First-principles data

GGA-PBE gives a (110)-oriented surface of orthorhombic NiCoSi2 (Pmm2, #25) (8.7-Å-thick slab) a surface energy of 1.24 J/m².